Simulation summary

formula  space group  system  method  remark  result
Y2O2Te  P-3m1, No. 164  H in an interstitial position (H_i)  a hydrogen-like model (on r²SCAN+rVV10's band mass)  a hydrogen-like estimate  acceptor ionization energy 0.04 eV; trap depth of the deepest defect level, relative to the nearest band edge 0.04 eV
beta-Al2Te3  -  Sb atom occupying a Te lattice site (Sb_Te)  r²SCAN+rVV10, against HSE06's band edges  -  acceptor ionization energy 1.39 eV; trap depth of the deepest defect level, relative to the nearest band edge 1.06 eV; acceptor-related emission peak energy 0.88 eV; classical energy barrier to non-radiative capture at the defect 1.08 eV
Ca4CdO5  C2/m, No. 12  Na atom occupying a Ca lattice site (Na_Ca)  r²SCAN, against HSE06's band edges  with a trapped carrier that spread in a larger cell  acceptor ionization energy 0.53 eV; trap depth of the deepest defect level, relative to the nearest band edge 0.53 eV
SnIrBr5  P2_1, No. 4  In atom occupying a Sn lattice site (In_Sn)  r²SCAN+rVV10, against HSE06's band edges  relaxed again to a volume 8% smaller than its try's  acceptor ionization energy 1.04 eV; trap depth of the deepest defect level, relative to the nearest band edge 1.04 eV; acceptor-related emission peak energy 1.74 eV; classical energy barrier to non-radiative capture at the defect 6.07 eV
Zn2AlVN4  Pc  Ag on Zn's site  r²SCAN, against HSE06's band edges  -  acceptor ionization energy 1.13 eV; trap depth of the deepest defect level, relative to the nearest band edge 1.13 eV; defect PL peak position 2.02 eV; classical energy barrier to non-radiative capture at the defect 3.46 eV
CdBe3S4  P21  P on S's site  r²SCAN+rVV10, against HSE06's band edges  -  acceptor ionization energy 1.37 eV; trap depth of the deepest defect level, relative to the nearest band edge 1.37 eV; acceptor-related emission peak energy 2.80 eV; classical energy barrier to non-radiative capture at the defect 5.18 eV
Zn2SnO4  P4_122, No. 91  Li atom occupying a Zn lattice site (Li_Zn)  r²SCAN, against HSE06's band edges  -  acceptor ionization energy 0.88 eV; trap depth of the deepest defect level, relative to the nearest band edge 0.88 eV
AlSi3C3N  P3m1, No. 156  Zn atom occupying an Al lattice site (Zn_Al)  r²SCAN, against HSE06's band edges  -  acceptor ionization energy 0.37 eV; trap depth of the deepest defect level, relative to the nearest band edge 0.37 eV; defect PL peak position 2.40 eV; classical energy barrier to non-radiative capture at the defect 3.80 eV
LiAgMgGaAlS5  P21  P on S's site  r²SCAN, against HSE06's band edges  -  acceptor ionization energy 1.58 eV; trap depth of the deepest defect level, relative to the nearest band edge 1.58 eV; acceptor-related emission peak energy 1.67 eV; classical energy barrier to non-radiative capture at the defect 1.82 eV
Cd2Zn2PSe2Br  Pc, No. 7  Li atom occupying a Zn lattice site (Li_Zn)  r²SCAN+rVV10, against HSE06's band edges  -  acceptor ionization energy 0.88 eV; trap depth of the deepest defect level, relative to the nearest band edge 0.88 eV
ZnSe2O5  Pbcn, No. 60  As atom occupying a Se lattice site (As_Se)  r²SCAN+rVV10, against HSE06's band edges  -  acceptor ionization energy 1.59 eV; trap depth of the deepest defect level, relative to the nearest band edge 1.59 eV
SrSiN2  P2_1/c, No. 14  Na atom occupying a Sr lattice site (Na_Sr)  r²SCAN, against HSE06's band edges  -  acceptor ionization energy 0.46 eV; trap depth of the deepest defect level, relative to the nearest band edge 0.46 eV
Be2GaAlSbAsTe2  R3m, No. 160  Be antisite on the Ga site (Be_Ga)  a hydrogen-like model (on r²SCAN+rVV10's band mass)  a hydrogen-like estimate  acceptor ionization energy 0.05 eV; trap depth of the deepest defect level, relative to the nearest band edge 0.05 eV
Cs2Mg3Te4  Ibam  Li on Mg's site  r²SCAN+rVV10, against HSE06's band edges  -  acceptor ionization energy 0.82 eV; trap depth of the deepest defect level, relative to the nearest band edge 0.82 eV; acceptor-related emission peak energy 1.80 eV; classical energy barrier to non-radiative capture at the defect 1.04 eV
LiMg4Cd2AlTe8  I-4m2, No. 119  Sb atom occupying a Te lattice site (Sb_Te)  r²SCAN+rVV10, against HSE06's band edges  -  acceptor ionization energy 0.77 eV; trap depth of the deepest defect level, relative to the nearest band edge 0.77 eV; acceptor-related emission peak energy 0.85 eV; classical energy barrier to non-radiative capture at the defect 0.52 eV
BaSrCu4O4  I-4m2, No. 119  N atom occupying an O lattice site (N_O)  r²SCAN, against HSE06's band edges  -  acceptor ionization energy 1.23 eV; trap depth of the deepest defect level, relative to the nearest band edge 1.23 eV
SrLa2O4  Fd-3m, No. 227  Ca atom occupying a La lattice site (Ca_La)  r²SCAN, against HSE06's band edges  -  acceptor ionization energy 0.99 eV; trap depth of the deepest defect level, relative to the nearest band edge 0.99 eV
Mg2CdTe3  Pnnm, No. 58  Li atom occupying a Mg lattice site (Li_Mg)  r²SCAN+rVV10, against HSE06's band edges  -  acceptor ionization energy 0.63 eV; trap depth of the deepest defect level, relative to the nearest band edge 0.63 eV
B3As2P  Cmc21  Be on B's site  a hydrogen-like model (on r²SCAN's band mass)  a hydrogen-like estimate  acceptor ionization energy 0.07 eV; trap depth of the deepest defect level, relative to the nearest band edge 0.07 eV
Sn2Ta2O7  P2/c, No. 13  N atom occupying an O lattice site (N_O)  r²SCAN+rVV10, against HSE06's band edges  -  acceptor ionization energy 0.83 eV; trap depth of the deepest defect level, relative to the nearest band edge 0.83 eV
Th2ZrO6  C2/c  O vacancy  r²SCAN, against HSE06's band edges  -  acceptor ionization energy 5.01 eV
Li10Zn21Ga6TeO38  P3, No. 143  O vacancy (V_O)  r²SCAN, against HSE06's band edges  -  acceptor ionization energy 2.46 eV
Al3AsS3  C2221  Ge on As's site  r²SCAN+rVV10, against HSE06's band edges  -  acceptor ionization energy 1.19 eV; trap depth of the deepest defect level, relative to the nearest band edge 1.19 eV; acceptor-related emission peak energy 1.25 eV; classical energy barrier to non-radiative capture at the defect 0.77 eV
NaCd2AlO4  Pmn21  Li on Cd's site  r²SCAN, against HSE06's band edges  -  acceptor ionization energy 1.22 eV; trap depth of the deepest defect level, relative to the nearest band edge 1.22 eV
NaGaO2  Pnma, No. 62  Na vacancy (V_Na)  r²SCAN+rVV10, against HSE06's band edges  -  acceptor ionization energy 1.63 eV; trap depth of the deepest defect level, relative to the nearest band edge 1.63 eV
Zr3GeO7  C2/c, No. 15  N atom occupying an O lattice site (N_O)  r²SCAN+rVV10, against HSE06's band edges  -  acceptor ionization energy 0.86 eV; depth of the deepest energy level introduced by nitrogen 0.86 eV
Li2Mg2O3  R-3m, No. 166  Li vacancy (V_Li)  r²SCAN, against HSE06's band edges  -  acceptor ionization energy 1.42 eV; trap depth of the deepest defect level, relative to the nearest band edge 1.42 eV
rock-salt SrTe  Fm-3m, No. 225  Rb atom occupying a Sr lattice site (Rb_Sr)  r²SCAN, against HSE06's band edges  -  acceptor ionization energy 0.12 eV; trap depth of the deepest defect level, relative to the nearest band edge 0.12 eV
Al3SbBr6  P63  Be on Al's site  r²SCAN+rVV10, against HSE06's band edges  -  acceptor ionization energy 1.85 eV; trap depth of the deepest defect level, relative to the nearest band edge 1.26 eV; acceptor-related emission peak energy 0.17 eV; classical energy barrier to non-radiative capture at the defect 0.01 eV
Mg6Pd5HfBr36  P321  Li on Mg's site  r²SCAN+rVV10, against HSE06's band edges  -  acceptor ionization energy 0.90 eV; trap depth of the deepest defect level, relative to the nearest band edge 0.90 eV
K2NaY2(AsO4)3  I4_1/acd, No. 142  Ca atom occupying an Y lattice site (Ca_Y)  r²SCAN, against HSE06's band edges  -  acceptor ionization energy 1.58 eV; trap depth of the deepest defect level, relative to the nearest band edge 1.58 eV
Al7Si28BC28N8  P3m1, No. 156  Sc atom occupying a Si lattice site (Sc_Si)  r²SCAN, against HSE06's band edges  -  acceptor ionization energy 0.75 eV; trap depth of the deepest defect level, relative to the nearest band edge 0.75 eV; acceptor-related emission peak energy 1.59 eV; classical energy barrier to non-radiative capture at the defect 1.49 eV